corundum (Al2O3), (C_{Al}–V_{Al}) defect complex, charge 0, spin 1, about C1 symmetry, nucleus: Al with 6 O at 1.81 to 2.05 Å, 4.23 Å from the atom with the most spin; PBEsol on HSE06 geometries (remark: the ground state is unsure; the isotropic part lacks core polarization); isotropic ²⁷Al HFCC: -7.79 MHz; ²⁷Al dipolar hyperfine coupling b (A∥ = a_iso + 2b): 0.20 MHz